Formula	Symmetry	Method	Result
orthorhombic SrTaO2N	Pmn2_1, No. 31	r2SCAN shifted to the HSE06 gap	refractive index at long wavelengths 2.39; electronic permittivity 5.72; refractive index at 589 nm 2.58; birefringence at long wavelengths 0.381; birefringence at 589 nm 0.631; onset of direct absorption at 1 per μm 2.39 eV
rhombohedral La2Cu5Al12	R-3m, No. 166	r²SCAN	energy of formation -0.31 eV/atom
monoclinic K4TcO4	C2/m, No. 12	r2SCAN shifted to the HSE06 gap	calculated onset above band gap 0.39 eV; onset of direct absorption at 10 per μm 4.67 eV; direct absorption at 589 nm 0.0095 per μm; efficiency of an ideal solar cell 0.5 μm thick by direct absorption 6.0 %
monoclinic TiO2	C2/m, No. 12	r²SCAN	electrons per atom (filled shells, Ti 3d) 1.9; band centre from the valence band top (filled shells, Ti 3d) -3.42 eV; electrons per atom (filled shells, O 2p) 4.9; band centre from the valence band top (filled shells, O 2p) -2.55 eV